surface step Rh(CH2CHCH2)* + H* → Rh* + CH3CHCH2* on the Rh(100) surface | rev-vdW-DF2 (remark: the saddle is only one stage's, and another may be higher; DFT didn't follow the whole path) | transition-state Rh–C bond length for the bond being broken 2.11 Å | d(C–H) at the transition state for the incipient bond 1.58 Å | ν_imag of the transition state (magnitude, slab frozen) 798 cm⁻¹ | net charge on the adsorbate at the saddle point (Bader partitioning) 0.02 e | change in forward activation energy on including zero-point energy 0.03 eV